r2SCAN with HSE06 band edges run on Cd2GeSiP4 (I-4), O on P's site, in the growth that favours it most finished: formation energy E_f of the defect with charge +1 for a Fermi level at the top of the valence band = 1.54 eV, formation energy E_f of the defect with charge 0 for a Fermi level at the top of the valence band = 2.36 eV, formation energy E_f of the defect with charge -1 for a Fermi level at the top of the valence band = 3.30 eV
r2SCAN with HSE06 band edges run on monoclinic Ca2HfZrO6 (P21/c), v_{O}, site 4e at 0.35 0.04 0.25, in the growth that favours it most (remark: further charges may be stable) finished: formation energy E_f of the defect with charge +2 for a Fermi level at the top of the valence band = -6.62 eV, formation energy E_f of the defect with charge +1 for a Fermi level at the top of the valence band = -3.05 eV, formation energy E_f of the defect with charge 0 for a Fermi level at the top of the valence band = 1.48 eV
r2SCAN with HSE06 band edges run on tetragonal Sr4CaO5 (I4/m), Li_{Sr}, in the growth that favours it most (remark: further charges may be stable) finished: formation energy E_f of the defect with charge +1 for a Fermi level at the top of the valence band = 1.47 eV, formation energy E_f of the defect with charge 0 for a Fermi level at the top of the valence band = 1.72 eV, formation energy E_f of the defect with charge -1 for a Fermi level at the top of the valence band = 2.71 eV
r2SCAN with HSE06 band edges run on B-Ta2O5 (C2/c), Ge on Ta's site, in the growth that favours it most finished: formation energy E_f of the defect with charge +1 for a Fermi level at the top of the valence band = 1.78 eV, formation energy E_f of the defect with charge 0 for a Fermi level at the top of the valence band = 2.33 eV, formation energy E_f of the defect with charge -1 for a Fermi level at the top of the valence band = 3.37 eV